Calculations on SrCa4Mg (P4/mmm) with DFT-HSE06 (remark: without LO-TO splitting) yield a highest phonon wavenumber at q = 0 (without LO–TO splitting) of 189 1/cm.
Calculations on Hf₂WPt (P4/mmm, tetragonal) with PET-OMAD-S (machine-learned potential) (remark: without LO-TO splitting) yield a highest phonon wavenumber at q = 0 (without LO–TO splitting) of 171 1/cm.
Calculations on Zr₈SiC₃ (R-3m, rhombohedral) with SevenNet-l3i5 (machine-learned potential) (remark: without LO-TO splitting) yield a highest phonon wavenumber at q = 0 (without LO–TO splitting) of 609 1/cm.
With DFT-PBEsol, we obtain for Cs₂TeCl₄Br₂ (I4/mmm, tetragonal) (remark: without LO-TO splitting) a highest phonon wavenumber at q = 0 (without LO–TO splitting) of 263 1/cm.
Calculations on HfWCN (P3m1) with MACE-MPA-0 (machine-learned potential) (remark: without LO-TO splitting) yield a highest phonon wavenumber at q = 0 (without LO–TO splitting) of 511 1/cm.
Calculations on C3H9Br2IS (C2/c) with DFT-HSE06 (remark: without LO-TO splitting) yield a highest phonon wavenumber at q = 0 (without LO–TO splitting) of 3179 1/cm.
Calculations on Ga₆P₄SbAs (C222, orthorhombic) with GFN1-xTB (tight binding) (remark: without LO-TO splitting) yield a highest phonon wavenumber at q = 0 (without LO–TO splitting) of 326 1/cm.
Calculations on CaMgCo₄ (F-43m, cubic) with SevenNet-0 (machine-learned potential) (remark: without LO-TO splitting) yield a highest phonon wavenumber at q = 0 (without LO–TO splitting) of 277 1/cm.